Calculated properties

Crystal; Case; Theory; Energy of the S = 1 state relative to the S = 0 state [kJ/mol]
gaseous Pt(C9H12F6NO2)2 (C9H12F6NO2 has SMILES COCCN=C(C)CC([O-])(C(F)(F)F)C(F)(F)F); from the crystal with space group P-1, 1 formula unit per primitive cell, hypothetical packing copied from the Pd analogue; r²SCAN on an unrelaxed geometry taken from a crystal; 258